Simulation summary

We ran GGA-PBEsol on CdZnSi₂O₆ in R3, #146 (+3% uniaxial strain along [1-100]) and found that its lattice constant c is 14.41 Å, its density is 5.543 g/cm³, its mean distance to the nearest neighbour is 1.841 Å, its shortest distance from Zn to its first shell of neighbours is 1.952 Å, its longest distance from Zn to its first shell of neighbours is 1.977 Å and its mean transverse strain is -0.871 %.
When Ge₃C in P4̄m2, #115 (-1% uniaxial strain along [100]) is calculated with GGA-PBE, the lattice constant c is 5.310 Å, the density is 5.452 g/cm³, the mean distance to the nearest neighbour is 2.186 Å, the shortest distance from C to its first shell of neighbours is 2.112 Å, the longest distance from C to its first shell of neighbours is 2.125 Å and the mean transverse strain is 0.296 %.